r2SCAN+rVV10 with HSE06 band edges + a hydrogenic model with r2SCAN's band mass run on α-GeSe, Ag on the Ge site (remark: less sure for a partly filled d or f shell; this method missed its lab check) finished: ε(-1/0) − Ev = 0.04 eV, Ec − ε(-1/0) = 1.31 eV
ωB97X-D3(BJ) run on reactant complex of the gas-phase ligand exchange Ti(CH3CH(CH3)O)4 + Al(CH3)3 → Ti(CH3CH(CH3)O)3(CH3) + Al(CH3CH(CH3)O)(CH3)2, in the singlet electronic state finished: distance between the Ti and O atoms whose bond is broken in the reaction = 1.91 Å, Mayer bond index of the Ti-O bond that the reaction cleaves = 0.57, distance between the Al and C atoms whose bond is broken in the reaction = 1.99 Å, Mayer bond index of the Al-C bond that the reaction cleaves = 0.96, Ti–C separation for the bond created by the reaction = 3.12 Å, Ti-C Mayer bond order (bond formed by the reaction) = 0.09
r2SCAN+rVV10 run on hydroxylated w-ZnO(10-10), 3.0 OH_t + 3.0 OH_b + 3.0 H2O per nm², Ta atom (in C8H24N4Ta; bonded to 4 N, and to O of the surface) of the adsorbed product of the step O-H* + Ta(NMe2)5 → O-Ta(NMe2)4* + HNMe2, at a coverage of 0.75/nm² (remark: the product may have lower forms) finished: minimum Ta–N bond length = 2.02 Å, largest bond length d(Ta–N) = 2.12 Å, distance from adsorbate Ta to the bonded surface O atom = 1.84 Å, height relative to the topmost heavy atom of the surface before adsorption = 1.9 Å
optB88-vdW//rev-vdW-DF2 run on reaction cyclo[CH2CH2CHCHCH]* → CpH* + H* on Si-terminated ZrSi2(021) (axes c < a < b) (remark: not checked against measurements) finished: energy change of the surface reaction, each species adsorbed on its own = -0.07 eV
r²SCAN run on wurtzite AlN in P63mc, Li on Al's site next to Si on Al's site, charge -1, atom: N with 1 Si at 1.70 Å, 2 Al at 1.86 to 1.87 Å and 1 Li at 2.10 Å, 1.7 Å from the defect finished: ground-state q_Bader(N) = -2.34 e, Δq_Bader(N) relative to the pristine bulk = 0.06 e
ωB97M-V/C-PCM//B3LYP-D4 run on the aqueous oxidation of the Si-Ge bond of SiH3-GeH3 (a cluster model of SiGe) by H2O2 with NH3, 3 further explicit waters, etchant at 1 mol/L, its parts already together, multistep oxidation (remark: this method missed its lab check) finished: Gibbs free energy of the reactant complex relative to the separated reactants at 25 °C = 37.1 kJ/mol, G_rel of the 1st TS (forming Si–O bond, 25 °C, zero at separated reactants) = 62.7 kJ/mol, relative Gibbs energy of the intermediate adduct (25 °C, separated reactants taken as zero) = 57.3 kJ/mol, relative free energy ΔG of transition state 2 (H transfer accompanying Ge–O formation and rupture of Si–Ge and O–O) at 25 °C with the separated reactants taken as zero = 83.7 kJ/mol, Gibbs free energy of the product complex relative to the separated reactants at 25 °C = -390.0 kJ/mol
ωB97X-D3(BJ) run on transition state for the gas-phase protolysis reaction SiBr3OCH3 + CH3OH → SiBr2(OCH3)2 + HBr, on the S = 0 spin surface finished: distance between the H and Br atoms of the bond being made = 1.96 Å, Mayer bond order between the bond-forming H and Br atoms = 0.28
HSE run on missing Si atom near the interface of SiO2 with Si(001) (model 3), 7.6 Å deep on the Si side of interface 1, 4 Si bonds at the site (remark: one site in one model) finished: net spin moment of the cell at charge 0 = 0.00 μB, d_min(Si–Si) across the vacancy, q = 0 = 2.85 Å
r²SCAN run on Ta-Al compound TaAl3 in I4/mmm, D0₂₂ type, tensile loading along [001] superimposed on 4 GPa hydrostatic pressure held fixed, remaining stresses relaxed, stress and strain referred to the pressurized reference state finished: enthalpy per atom at 15% tensile strain relative to zero strain = 257.5 meV/atom
r2SCAN+rVV10 run on polar Pca2₁ HfO2 containing Mg on 6.25% of cation sites together with compensating O-site vacancies on 3.12% of O sites, epitaxial constraint: polar phase (111), biaxial strain 0%, orientation of lowest energy for this phase, 1 SQS, Hf30Mg2O62 finished: average Bader charge of Mg = 1.77 e, average Bader charge of Hf = 2.73 e, average Bader charge of O = -1.38 e
PBE0-D3(BJ)//ωB97X-D3(BJ) run on gaseous Cu(nacnac)(SMe2), name: (dimethyl sulfide)(N,N'-dimethyl-2,4-pentanediiminato)copper (remark: not checked against measurements; the ion is at best metastable; a dipole-bound anion wouldn't show in this basis) finished: EA (adiabatic, anion made up of loosely associated fragments) = -0.72 eV
TASK run on interstitial O near the interface of SiO2 on Si0.75Ge0.25(001) strained to Si, 1.9 Å into amorphous SiO2 from interface 1, bonded to 1 Ge + 2 Si at charge +1 and to 2 Si at charge -2 (remark: one site in one model; its depth differs with its charge; the same calculation in HSE06 missed its lab check) finished: effective correlation energy U_eff at charge state 0 = 3.94 eV